Simulation summary

InAlS3 in C2/m by HSE06+D3 => calculated VBM–CBM gap 2.58 eV
Y<sub>2</sub>Zr<sub>2</sub>O<sub>7</sub> in #12, (010)-oriented surface, 9.4 Å thick film by HSE12 => calculated VBM–CBM gap 5.55 eV
NbSe<sub>2</sub> in #63 by r2SCAN+D3(BJ) => calculated VBM–CBM gap 0.00 eV [experiment: NbSe2 (2H, P63/mmc): band gap = 0 eV (a metal, no gap)]
Tl2HSBr in P21/m, (100) surface, 6.0 Å film by HSE06 hybrid DFT => calculated VBM–CBM gap 2.98 eV
NbNiSi<sub>2</sub> in #129 by TM => calculated VBM–CBM gap 0.00 eV
Ir<sub>4</sub>NiPd<sub>4</sub> in #44 by DFT-LDA => calculated VBM–CBM gap 0.00 eV
Tl2ReBr6 in C2/m, sheet, 2 layers by r2SCAN+rVV10 (remark: not the ground state) => calculated VBM–CBM gap 1.37 eV
SrZnGa in #44, (100)-oriented surface, 9.2 Å thick film by HSE06 hybrid DFT => calculated VBM–CBM gap 0.00 eV
WFe<sub>5</sub>Al<sub>4</sub> in #123, (101)-oriented surface, 5.6 Å thick film by HSE06 hybrid DFT => calculated VBM–CBM gap 0.00 eV
Zr<sub>5</sub>Ru<sub>4</sub>Ni in #123 by HSE06 hybrid DFT => calculated VBM–CBM gap 0.00 eV
Y3PdAg2 in P4/mmm, (110) surface, 10.0 Å film by r2SCAN+SOC => calculated VBM–CBM gap 0.00 eV
LaIrRhSnP in #129, (100)-oriented surface, 8.2 Å thick film by HSE06 hybrid DFT => calculated VBM–CBM gap 0.00 eV
Pd<sub>5</sub>Ag<sub>2</sub> in #15, (110)-oriented surface, 9.0 Å thick film by HISS => calculated VBM–CBM gap 0.00 eV
4H-AgI, two-dimensional (2D) nanosheet, 2-layer slab by HSE06+D3 => calculated VBM–CBM gap 2.90 eV [experiment: bulk AgI (wurtzite, P63mc): band gap = 2.8 eV (300 K)]
Sn<sub>2</sub>Ge<sub>2</sub>STe<sub>3</sub> in #2 by AM05 (remark: doubtful: the gap is so narrow that the bands may be crossed or inverted) => calculated VBM–CBM gap 0.13 eV
MgScRhZn in #216, (110)-oriented surface, 11.3 Å thick film by DFT (PBEsol) => calculated VBM–CBM gap 0.00 eV
HfZrGa<sub>2</sub> in #119, (001)-oriented surface, 10.1 Å thick film by HSE06 hybrid DFT => calculated VBM–CBM gap 0.00 eV
MnIn in #123 by r2SCAN meta-GGA => calculated VBM–CBM gap 0.00 eV
RhInBi in #216, (110)-oriented surface, 20.5 Å thick film by r2SCAN meta-GGA => calculated VBM–CBM gap 0.00 eV
Sc6AgTe2 in P-62m by rev-vdW-DF2 => calculated VBM–CBM gap 0.00 eV
CaMg2S3 in P-3m1, (11-20) surface, 9.4 Å film by HSE06 hybrid DFT => calculated VBM–CBM gap 2.84 eV
MnFe<sub>2</sub>Ni in #156, (11-20)-oriented surface, 4.9 Å thick film by DFT-LDA => calculated VBM–CBM gap 0.00 eV
Hf<sub>2</sub>Zr<sub>2</sub>C<sub>3</sub> in #2, (001)-oriented surface, 11.2 Å thick film by HSE06 hybrid DFT => calculated VBM–CBM gap 0.00 eV
AgInBi in #71, (100)-oriented surface, 4.2 Å thick film by SOGGA => calculated VBM–CBM gap 0.00 eV
SrCa<sub>2</sub>Au<sub>3</sub> in #123, (101)-oriented surface, 6.9 Å thick film by rev-vdW-DF2 => calculated VBM–CBM gap 0.00 eV
Ag<sub>2</sub>CrBr<sub>6</sub> in #148 by HSEsol => calculated VBM–CBM gap 0.00 eV
VIr<sub>2</sub>Al<sub>8</sub> in #71, (001)-oriented surface, 11.1 Å thick film by r2SCAN+SOC => calculated VBM–CBM gap 0.00 eV
TiCoAl<sub>4</sub>, slab cut parallel to the (010) plane, approximately 10 Å thick, indexed in the ordered unit cell, with Pt on the outermost Al sites by DFT-LDA => calculated VBM–CBM gap 0.00 eV
Ba<sub>2</sub>ThAg<sub>2</sub>Se<sub>5</sub> in #12, (100)-oriented surface, 12.7 Å thick film by HSE06 hybrid DFT => calculated VBM–CBM gap 2.01 eV
Y<sub>4</sub>Ni<sub>8</sub>AlGaGe<sub>6</sub> in #121 by r2SCAN+rVV10 => calculated VBM–CBM gap 0.00 eV
SrAs<sub>2</sub>O<sub>6</sub> in #193, (10-11)-oriented surface, 7.9 Å thick film by HSE03 => calculated VBM–CBM gap 4.75 eV
YScSi in #139 by HSE06 hybrid DFT => calculated VBM–CBM gap 0.00 eV